First-principles data

Calculations on Ca3TaN3 (No. 63) with HSE yield a calculated widest gap in the density of states around EF of 1.244 eV and a calculated energy gap between occupied and unoccupied states of 1.244 eV.

Calculations on a neutral vacant potassium site in K2MgSnTe4 (No. 121) (vs. pure elements, 32 atoms/cell) with LDA (remark: doubtful: it includes the strain energy of another functional's geometry) yield an E_f of 3.14 eV.